Simulation summary

Formula & System & Theory & Remark & Result \\
\hline
aqueous etch step in which H3PO4 breaks the Si-N bond of Si(NH2)2-NH in silicon nitride modeled as the ring cluster Si(NH2)2NH(SiH2NH) & 3 extra explicit H2O, [etchant] = 1 M, associative pathway & r2SCAN-D4/SMD//B3LYP-D4 & this method missed its lab check & free energy of the pre-reaction complex with respect to the isolated reactants at 25 °C -10.7 kJ/mol; Gibbs free energy of the first transition state (Si-O bond formation) relative to the separated reactants at 25 °C 4.4 kJ/mol; G_rel of the 1st intermediate (adduct, T = 25 °C, referenced to separated reactants) -48.0 kJ/mol; free energy of intermediate 2 (an adduct) with respect to the isolated reactants at 25 °C -99.0 kJ/mol; G(TS3, Si-N breaking) − ΣG(isolated reactants) at 25 °C -94.0 kJ/mol; G_rel of the product complex (25 °C, reference: infinitely separated reactants) -173.2 kJ/mol \\
adsorbed Rh(CH2CHCH2)(CH2CCH2) on the Si-terminated (011) surface of MnP-type RhSi (axis convention b < a < c) & - & rev-vdW-DF2 & - & net charge of the adsorbed species by Bader analysis -1.27 e; ΔΦ (after minus before adsorption) at one adsorbate per 1.58 nm² -0.47 eV; largest harmonic frequency of the adsorbed species 3124 cm⁻¹ \\
the reaction SiIN(C(CH3)(NCH3))(CH3)* → Me-amd* + SiI* on Ni/Si-terminated NiSi(111) & Me-amd: N,N'-dimethylacetamidinate & r2SCAN+rVV10//rev-vdW-DF2 & not checked against measurements & reaction energy for separately adsorbed reactants and products -1.02 eV \\
gas-phase dissociative electron attachment e⁻ + GaCl2(dmae) → GaCl2⁻ + dmae & dmae: 2-dimethylaminoethoxo & PBE0-D3(BJ)//ωB97X-D3(BJ) & not checked against measurements & thermodynamic energy threshold E_thr at 0 K 1.52 eV \\
nitrogen incorporated in place of oxygen in an amorphous oxide of In, Ga and Zn in the atomic ratio 2:3:1 & at an O site with original Ga–O bonds of 1.86 and 2.06 Å and In–O bonds of 2.20 and 2.23 Å, E_F at the CBM, referenced to ½N2 and ½O2 & HISS & a learned potential made the glass; not checked against measurements, and a related check on crystals missed; one site in one model & energy required to form the defect in charge state +1 6.56 eV; energy required to form the defect in charge state -1 3.27 eV \\
the gas-phase dissociative electron attachment e⁻ + LuOCl → LuCl⁻ + O & - & PBE0-D3(BJ)//ωB97X-D3(BJ) & not checked against measurements & thermodynamic energy threshold E_thr at 0 K 5.11 eV \\
anion-doped polar o-ZrO2 with 3.12% of the anion sites occupied by N and 1.56% of the O sites vacant as charge compensation & epitaxial (111) film, in-plane biaxial strain of -2%, Zr32O61N2 supercell & DFT (LDA) & not checked against measurements & unit-cell parameter a 5.164 Å; b-axis lattice constant 4.998 Å; unit-cell dimension along the c axis 5.020 Å \\
CF3COOH on a-SiO2 with 2.1 OSiMe3 and 2.1 OH per nm² & molecular adsorption, coverage 0.69 nm⁻² & rev-vdW-DF2//r2SCAN+rVV10 & not checked against measurements; one small patch, and a learned potential made the glass; the surface is metastable, as it has a lower form; at best metastable, as a reacted form is lower in r2SCAN+rVV10 & E_slab+ads − E_slab − E_ads,free -0.71 eV \\
otherwise H-covered (11-20) surface of 4H-SiC & reaction SiH3* → SiH3(g) (desorption of a radical) at a surface Si atom, neighbouring C capped by H, 1.07 nm² simulation cell & RPBE//r2SCAN+rVV10 & not checked against measurements & energy change on desorption 2.52 eV \\
zinc blende Si0.5Ge0.5 & Si-site N, an ordered alloy, charge 0, spin 1/2, about Td symmetry, nucleus: Ge with 4 Si at 2.40 to 2.41 Å, 7.05 Å from the atom with the most spin, mean of 12 alike & DFT-HSE06 & - & Voronoi spin population of the atom 0.001 electrons; s contribution to the site's PAW-sphere spin magnetisation 0.001 electrons \\
bare TiN(100) slab & (cyclopentadienyl)trimethoxohafnium adsorbed, 1.16 nm² periodic slab model & r2SCAN+rVV10 & not checked against measurements; crowded by its periodic images & energy change on adsorption of the intact molecule (negative if bound) -3.41 eV \\
bare Cu(111) & reaction AlMe2(OiPr) → C5H12AlO* + H* (by C-H scission; AlMe2(OiPr) = isopropoxodimethylaluminium), 0.88 nm² cell & RPBE//r2SCAN+rVV10 & r2SCAN+rVV10 missed its lab check on barriers & activation energy E_a referenced to the adsorbed state 0.79 eV; energy of the transition state with respect to the separated reactants 1.16 eV \\
third transition state in the aqueous cleavage of the Si-O bond of Si(OSiH3)(OH)2-OSiH3 (a cluster model of SiO2) by HF with H3O⁺ & 3 further explicit waters, etchant at 1 mol/L, its parts already together, associative path; at this point: H transfer & B3LYP-D4/C-PCM & - & interatomic distance r(Si-O) for the bond to the departing group 1.824 Å; magnitude of the imaginary vibrational frequency 433 cm⁻¹ \\
Ge(100)-(2×1):H,OH (one of each per dimer, OH at the same end of every dimer in a row) & band of the rock of CH3 bonded to C (the 2nd highest in wavenumber of 3 such; 3 modes per cell) at the reacting site after the step O-H* + Hf(NEtMe)4 → O-Hf(NEtMe)3* + HNEtMe, slab model with a cell area of 1.3 nm² & rev-vdW-DF2 & the product may have lower forms & intensity-weighted harmonic frequency ΣI_iω_i/ΣI_i 867 cm⁻¹ \\
gaseous GeCl3N(CH3)2 & - & ωB97X-D3(BJ) & - & electric dipole moment 2.66 D \\
AlH2 adsorbed on Al-terminated θ-CuAl2(001) & - & rev-vdW-DF2 & - & net charge of the adsorbed species by Bader analysis -0.66 e; ΔΦ (after minus before adsorption) at one adsorbate per 1.46 nm² 0.08 eV; largest harmonic frequency of the adsorbed species 1197 cm⁻¹ \\
SiF2* → SiF* + F* on Ru(0001) & - & rev-vdW-DF2 & this method missed its lab check & activation energy (E_a) relative to the adsorbed reactant state 0.99 eV; transition-state energy referenced to the vapor-phase reactant -1.77 eV \\
free pair of neutral antimony and barium atoms & state: lowest found, energy reference: free atoms & scalar-relativistic LDA & not checked against measurements & pair interaction energy at an interatomic distance of 1.4 Å 71.20 eV; pair interaction energy at an interatomic distance of 1.5 Å 49.64 eV; pair interaction energy at an interatomic distance of 1.6 Å 34.12 eV; pair interaction energy at an interatomic distance of 1.8 Å 15.51 eV; pair interaction energy at an interatomic distance of 2 Å 6.329 eV; pair interaction energy at an interatomic distance of 2.2 Å 1.478 eV \\
scandium-doped wurtzite AlN (25% of cation sites) & (0001) epitaxial film, biaxial strain of -3%, alloy modelled by one Al36Sc12N48 SQS, spatially uniform P reversal passing through hexagonal BN-like layers & HSE06 on r2SCAN+rVV10 geometries & - & calculated band gap E_g (at the transition state) 2.95 eV \\
ionizing collision of an electron with a free PO2Cl molecule producing POCl + O⁺ + 2e & - & B2GP-PLYP-D3(BJ)//ωB97X-D3(BJ) & not checked against measurements & thermodynamic energy threshold E_thr at 0 K 18.46 eV \\
amorphous multicomponent oxide with In, Ga and Zn cations in a mole ratio of 4:2:3 & O atom (neighbours In at 2.10 Å (which has 5 O), In at 2.15 Å (5 O), In at 2.21 Å (5 O), In at 2.52 Å (6 O); 2.56 Å from the defect) at an O vacancy (charge 0; the missing O was bonded to 3 In; nearest metals In at 1.5 Å, In at 2.1 Å, In at 2.5 Å, Zn at 2.8 Å and Zn at 3.3 Å) & LAK on r2SCAN geometries & such values missed their lab check; a learned potential made the glass & ¹⁷O quadrupole coupling constant (C_Q) -2.52 MHz; EFG asymmetry parameter η 0.79 \\
an isolated pair of neutral As and Os atoms & lowest electronic state found, head-on collision, by centre-of-mass energy & scalar-relativistic MP2 & not checked against measurements & distance of closest approach at 1000 eV 0.673 Å \\
the reaction SiBr3CH3* → SiBr3* + CH3* on Si-terminated TaSi2(10-12) & - & harmonic transition-state theory on r2SCAN+rVV10//rev-vdW-DF2 & the same calculation in rev-vdW-DF2 missed its lab check on barriers; only an estimate, as no saddle converged; further bonds break past the saddle & 200 °C forward rate constant, log10(k/s⁻¹) -3.9; 300 °C forward rate constant, log10(k/s⁻¹) -0.9; 400 °C forward rate constant, log10(k/s⁻¹) 1.3; base-10 logarithm of the per-site reverse rate constant in s⁻¹ at 300 °C and unit coverages -6.5; log10 of the reactive sticking coefficient at 300 °C -13.6 \\
lanthanum-doped wurtzite AlN (16.7% of cation sites) & (0001) film, ε_xx = ε_yy = +1%, single SQS cell (Al40La8N48) & DFT-r2SCAN & the same calculation in r2SCAN+rVV10 missed its lab check & electromechanical coupling coefficient k_t² 4.5 % \\